DFT results

Task: estimate the BLYP result for KLiCdO2 in C2/m.
Answer: average volume per atom 17 Å3/atom

Task: estimate the PBEsol result for Ti6VRh5 in Cmmm.
Answer: average volume per atom 14 Å3/atom